First-principles data

Task: estimate the SevenNet-0 (machine-learned potential) result for LiLa2CuO2S2 (P-4m2, no. 115) (-0.8% biaxial strain in the (100) plane).
Answer: cell volume per atom 17.1 Å³/atom

Task: estimate the HISS result for Sn3Ge4C (P3m1, no. 156) (at 1.5 GPa).
Answer: theoretical electronic band gap 0.00 eV

Q: What does MACE-MPA-0 (machine-learned potential) give for Au2Cu2SnIn (I4mm, no. 107)?
A: The c44 is 21.09 GPa, the isotropic Poisson ratio (VRH) is 0.383, the longitudinal wave velocity of the polycrystalline aggregate is 3.103 km/s, the transverse elastic wave velocity in the polycrystal is 1.354 km/s and the elastic Debye temperature θ_D is 171.6 K.

Q: What does HSE06 give for ordered Cd0.8Zn0.2S (I-4m2, no. 119)?
A: The lowest Γ-point phonon frequency excluding acoustic modes (imaginary reported as negative) is 45.10 1/cm.